First-principles data

At the ωB97M-V/SMD//B3LYP-D4 level, the aqueous oxidation of the Si-H bond of Si(GeH3)3-H (a cluster model of SiGe) by H2SO5 (3 further explicit waters, etchant at 1 mol/L, its parts already together, one-step oxidation) (remark: this method missed its lab check) shows a Gibbs energy of the reactant complex relative to the separated reactants (25 °C) of 28.7 kJ/mol and a Gibbs energy of the product complex relative to the separated reactants (25 °C) of -398.1 kJ/mol. According to PBE0-D3(BJ)/SMD//B3LYP-D4, the aqueous cleavage of the Si-O bond of Si-OH at a corner of the cube Si8O12, whose other corners bear H (a cluster model of SiO2) by OH⁻ (extra explicit waters: 3, etchant: 1 M, mechanism: associative) (remark: this method missed its lab check) has a Gibbs energy of the reactant complex relative to the separated reactants (25 °C) of -16.8 kJ/mol, a Gibbs energy of the first transition state relative to the separated reactants (Si-O forms and H transfer, 25 °C) of 52.1 kJ/mol, a Gibbs energy of the intermediate relative to the separated reactants (adduct, 25 °C) of 14.0 kJ/mol, a Gibbs energy of the second transition state relative to the separated reactants (Si-O breaks and H transfer, 25 °C) of 52.1 kJ/mol and a Gibbs energy of the product complex relative to the separated reactants (25 °C) of -16.3 kJ/mol.